DFT results

Ba2Cd3In (Cm) / DFT-r2SCAN / wavelength (dip in reflectance): 500 nm / reflectance (dip in reflectance): 47 %
TiNb2Pd (P4mm) / DFT-r2SCAN / wavelength (dip in reflectance): 400 nm / reflectance (dip in reflectance): 49 %
trigonal Al6Cu10Ga (P-31m, #162) / DFT-r2SCAN / wavelength (dip in reflectance): 620 nm / reflectance (dip in reflectance): 61 %
tetragonal Ag5InZn (P4/mmm, #123) / DFT-r2SCAN / wavelength (dip in reflectance): 410 nm / reflectance (dip in reflectance): 57 %